First-principles data

| Crystal | Space group | Case | Theory | Remark | Result |
|---|---|---|---|---|---|
| one additional Cl atom incorporated in an amorphous TaC matrix | - | in one cell, at the most stable site, with nearby atoms Ta 2.44, Ta 2.56, Ta 2.64, C 2.69 Å away, without zero-point energy | r2SCAN | not checked against measurements; a site's energy may be too low, if the glass itself settled; a most stable site has a host atom moved to another place, and a lower one may have been missed; a learned potential made the glass | solution energy at the most stable site (per atom, from Cl2 gas) 0.30 eV |
| interstitial H near the Si(001)/Al2O3 interface | - | 0.1 Å into the Si from interface 1, the upper (001) face of Si against Al2O3, bonded to 1 O at charge +1, bonded to 1 Si at charge -1 | HSE06 | one site in one model; this method missed its lab check | effective correlation energy U (charge 0) 0.03 eV |
| Al4Sb3As | P-43m | Ge on Al's site, an ordered alloy | HSE06 | a lower state may be missing; a further charge may be stable; this method missed its lab check | highest stable charge 1 e |
| the reaction CHCHC* → C2H2* + C* on Al-terminated NiAl(100) | - | - | optB88-vdW//rev-vdW-DF2 | the same calculation in rev-vdW-DF2 missed its lab check | activation barrier from the adsorbed reactant 0.96 eV |